{"formula": "I4/mmm Ca4Sb2O(001) on I41/amd YPO4(110)", "xc": "r²SCAN+rVV10", "work per unit area to separate the interface into two free surfaces [J/m²]": 0.501, "minimum interfacial distance [Å]": 2.38, "interface dipole (ID) [eV]": 0.0932}
{"formula": "NdS₂(011)/AlO₂H(100)", "xc": "r²SCAN+rVV10", "work per unit area to separate the interface into two free surfaces [J/m²]": 0.648, "minimum interfacial distance [Å]": 2.05, "interface dipole (ID) [eV]": -0.212}
{"formula": "Te(101̄0)/TiS₂(0001)", "xc": "r²SCAN+rVV10", "work per unit area to separate the interface into two free surfaces [J/m²]": 0.306, "minimum interfacial distance [Å]": 3.19, "interface dipole (ID) [eV]": -1.09}
{"formula": "TaRuSb(110)/BiSe₂(100)", "xc": "r²SCAN+rVV10", "work per unit area to separate the interface into two free surfaces [J/m²]": 2.45, "minimum interfacial distance [Å]": 2.51, "interface dipole (ID) [eV]": -0.572}
{"formula": "Li(110)/Co₂MnSi(110)", "xc": "r²SCAN+rVV10", "work per unit area to separate the interface into two free surfaces [J/m²]": 2.07, "minimum interfacial distance [Å]": 2.41, "junction contact potential [eV]": -1.44}
{"formula": "PbF₂(110)/CuGaTe₂(110)", "xc": "r²SCAN+rVV10", "work per unit area to separate the interface into two free surfaces [J/m²]": 0.590, "minimum interfacial distance [Å]": 1.89, "interface dipole (ID) [eV]": -1.08}
{"formula": "K₃P(0001)/BaSnO₃(100)", "xc": "r²SCAN+rVV10", "work per unit area to separate the interface into two free surfaces [J/m²]": 1.63, "minimum interfacial distance [Å]": 2.61, "interface dipole (ID) [eV]": -2.89}
{"formula": "YPO₄(110)/TiS₃(001)", "xc": "r²SCAN+rVV10", "work per unit area to separate the interface into two free surfaces [J/m²]": 0.299, "minimum interfacial distance [Å]": 2.84, "interface dipole (ID) [eV]": 0.529}
{"formula": "F-43m GaN(110) on F-43m ScPdSb(110)", "xc": "r²SCAN+rVV10", "work per unit area to separate the interface into two free surfaces [J/m²]": 1.69, "minimum interfacial distance [Å]": 2.06, "interface dipole (ID) [eV]": 0.483}
{"formula": "TlBiTe₂(011̄2)/KNdS₂(101̄4)", "xc": "r²SCAN+rVV10", "work per unit area to separate the interface into two free surfaces [J/m²]": 0.250, "minimum interfacial distance [Å]": 3.50, "interface dipole (ID) [eV]": 0.278}
{"formula": "monoclinic Al₂O₃(100)/GaAs(100)", "xc": "r²SCAN+rVV10", "work per unit area to separate the interface into two free surfaces [J/m²]": 0.468, "minimum interfacial distance [Å]": 2.18, "interface dipole (ID) [eV]": -0.877}
{"formula": "Mo₂GaC(0001)/MgS(100)", "xc": "r²SCAN+rVV10", "remark": "this method failed a lab check: work of separation", "work per unit area to separate the interface into two free surfaces [J/m²]": 1.78}
{"formula": "Nb₅Ge₃(211)/Cu(100), lattice match 2", "xc": "r²SCAN+rVV10", "work per unit area to separate the interface into two free surfaces [J/m²]": 3.28, "minimum interfacial distance [Å]": 2.35, "junction contact potential [eV]": -0.265}
{"formula": "Li(110)/Ti₃InN(110)", "xc": "r²SCAN+rVV10", "work per unit area to separate the interface into two free surfaces [J/m²]": 2.12, "minimum interfacial distance [Å]": 2.00, "junction contact potential [eV]": -0.500}
{"formula": "CaO₂(001)/PbSe(100)", "xc": "r²SCAN+rVV10", "work per unit area to separate the interface into two free surfaces [J/m²]": 0.415, "minimum interfacial distance [Å]": 2.76, "interface dipole (ID) [eV]": -0.260}
{"formula": "NdB₆(111)/Ru₅Si₃(100)", "xc": "r²SCAN+rVV10", "work per unit area to separate the interface into two free surfaces [J/m²]": 3.18, "minimum interfacial distance [Å]": 2.02, "junction contact potential [eV]": -0.520}